Task: estimate the DFT-r2SCAN result for Al3PAsSb (space group C2221) (at 1.5 GPa).
Answer: distance from arsenic to the furthest atom in its first coordination sphere 2.471 Å and (V − V0)/V0 -1.967 %

Task: estimate the r2SCAN+D3(BJ) result for triclinic As₂OSeS (space group P1, No. 1) (-1.6% isotropic strain within the (010) plane).
Answer: distance from arsenic to the furthest atom in its first coordination sphere 2.508 Å and strain perpendicular to the (010) plane 0.579 %

Q: What does r2SCAN+D3(BJ) give for uzonite (tetraarsenic pentasulfide) (under 4 GPa)?
A: The distance from arsenic to the furthest atom in its first coordination sphere is 2.499 Å and the (V − V0)/V0 is -14.56 %.

Task: estimate the r2SCAN+D3(BJ) result for monoclinic As₄Se₅ (space group P2₁/m, No. 11) (under 1.5 GPa).
Answer: distance from arsenic to the furthest atom in its first coordination sphere 2.506 Å and (V − V0)/V0 -7.287 %